DFT results

Pt8Zr (I4/mmm, tetragonal) by DFT-PBEsol → ΔH_f -0.5 eV per atom
Bi2WO6 (Aea2, orthorhombic), -4.5% biaxial (001) strain at constant perpendicular cell length by DFT-HSE06 (remark: doubtful) → conduction-band effective mass 1.53 m_e
Zr2MoSi2 (P4/mbm, tetragonal) by DFT-r2SCAN → electronic DOS in a window of about ±0.2 eV centered on the Fermi energy 0.340 states/eV per atom
Ti4AuZn3 (P4/mmm, tetragonal) by r²SCAN+SOC → electronic DOS in a window of about ±0.2 eV centered on the Fermi energy 1.089 states/eV per atom
C2H6N10S2 (P-1) by HSE06+D3 → largest C–ligand distance in the first coordination shell 1.445 angstrom
C2Br4 (P21/c, monoclinic), at a pressure of 2 GPa by rev-vdW-DF2 → mean atomic volume 23 Å³/atom
NaBaAgHfS4 (P-421m, tetragonal) by DSH → calculated bandgap 3.5 eV
Te (P3121), +2.4% uniaxial strain along [0001], other dimensions held by DFT-r2SCAN → calculated minimum direct energy gap 0.361 eV; vs expt.: unstrained Te (P3121): band gap = 0.32 eV (300 K, direct)
TaNbI6Br2 (C2, monoclinic), +1.5% [010] uniaxial strain by HSE06+D3 → mean atomic volume 36 Å³/atom
Ru3Pd3Al5Sn (Cmm2, orthorhombic) by PET-OMAD-S (machine-learned potential) → lowest optical phonon frequency at Γ (imaginary shown as negative) 66.91 cm-1
TiRhCoTl (I-4m2, tetragonal), at the lattice parameters of TiRhCoCd by WC → electronic DOS in a window of about ±0.2 eV centered on the Fermi energy 0.600 states/eV per atom, Fermi velocity averaged over the Fermi surface 2.866 10⁵ m/s, spin polarisation in the vicinity of the Fermi level 39.08 %, largest on-site spin moment 0.776 Bohr magnetons
RuCoPbO6 (P312, trigonal), -1.5% [0001] uniaxial strain by DFT-PBEsol → electronic DOS in a window of about ±0.2 eV centered on the Fermi energy 0.426 states/eV per atom, spin polarisation in the vicinity of the Fermi level 38.04 %, largest on-site spin moment 0.625 Bohr magnetons, E_strained − E_unstrained 0.782 meV atom⁻¹, σ_uniaxial (tensile > 0) -0.991 GPa
Hg2Zn3S5 (R3m) by PET-OMAD-S (machine-learned potential) → bulk modulus B_0 67 GPa
Cr4AgCdSe8 (F-43m, cubic) by DFT (LDA) → ΔH_f -0.3 eV per atom
Ni6CuGe (P-6m2, hexagonal), +3% [1-100] uniaxial strain by DFT-r2SCAN → electronic DOS in a window of about ±0.2 eV centered on the Fermi energy 0.938 states/eV per atom, spin polarisation in the vicinity of the Fermi level -59.39 %, largest on-site spin moment 0.445 Bohr magnetons
Sc4CoGa3 (Pmm2, orthorhombic) by PBEsol+DMFT → maximum long-time d-shell magnetic moment in the paramagnetic phase 0.209 Bohr magnetons, instantaneous d-shell moment (maximum over sites) 1.462 Bohr magnetons, quasiparticle mass renormalization 1.103
GdSH (P4/nmm), at 6 GPa by BEEF-vdW → net magnetization 2.3 Bohr magnetons per atom
As4GeS8 (F-43m, cubic) by DFT-r2SCAN → mean atomic volume 23 Å³/atom
PtAlO4 (Pmmm, orthorhombic) by DFT-PBEsol → electronic DOS in a window of about ±0.4 eV centered on the Fermi energy 0.506 states/eV per atom, E − E(I41md ordering) 122.3 meV atom⁻¹
W2MoS2Se2Te2 (P3m1, trigonal), (0001) plane strained biaxially by -1.5% by rev-vdW-DF2 → strong optical absorption onset E_onset at 10 μm⁻¹ 1.642 eV, spectral reflectance at 589 nm 40.16 %, RI at 589 nm 4.274, k (589 nm) 0.869, RI at 193 nm 1.707, k (193 nm) 2.144
GeCl4 (I-42m, tetragonal), at a pressure of 6 GPa by DFT (LDA) (remark: doubtful) → conduction-band effective mass 0.55 m_e
LuTiNO2 (Imma, orthorhombic) by DFT-HSE06 (remark: doubtful: it includes the strain energy of another functional's geometry) → ΔH_f -2.7 eV per atom
Fe2Co9Pd (P3m1, trigonal) by DFT (LDA) (remark: doubtful: it includes the strain energy of another functional's geometry) → ΔH_f 0.1 eV per atom
Zn3InAlSe6 (R3, rhombohedral), (0001) plane strained biaxially by +3% by r²SCAN+D3(BJ) → calculated minimum direct energy gap 1.631 eV
B3 ZnO, +3.38% shear deformation between [110] and [001] by DFT-HSE06 → strong optical absorption onset E_onset at 10 μm⁻¹ 2.562 eV, spectral reflectance at 589 nm 15.05 %, RI at 589 nm 2.268, k (589 nm) 0.001, RI at 193 nm 1.922, k (193 nm) 0.415; vs expt.: unstrained ZnO (zincite, P63mc): refractive index = 2
ZrSnS4 (P-4m2, tetragonal), -3% [001] uniaxial strain by SCAN0 → calculated bandgap 2.8 eV
Mo2Ir3Co3 (P-6m2, hexagonal) by PET-OMat-S (machine-learned potential) → Voigt–Reuss–Hill shear modulus 144.9 GPa, VRH-averaged elastic modulus E 369.2 GPa, elastic stiffness constant C11 485.8 GPa, elastic stiffness constant C12 177.4 GPa, elastic stiffness constant C13 157.3 GPa, elastic stiffness constant C33 491.2 GPa
AuAlSe2 (R-3m, rhombohedral) by MS2 (remark: doubtful) → conduction-band effective mass 0.17 m_e
InGa3As3Bi (R3m) by DFT-PBEsol → electronic DOS in a window of about ±0.2 eV centered on the Fermi energy 0.180 states/eV per atom
Ti3SSe3Te2 (P3m1, trigonal), at the lattice parameters of Zr3SSe3Te2 by r²SCAN+D3(BJ) → electronic DOS in a window of about ±0.2 eV centered on the Fermi energy 0.418 states/eV per atom
RbNiO6I (P312, trigonal) by LDA+U → conduction-band effective mass 2.02 m_e
Mn2FeAs (F-43m, cubic), +3% biaxial (110) strain at constant perpendicular cell length by PBEsol+DMFT → maximum long-time d-shell magnetic moment in the paramagnetic phase 2.920 Bohr magnetons, instantaneous d-shell moment (maximum over sites) 3.196 Bohr magnetons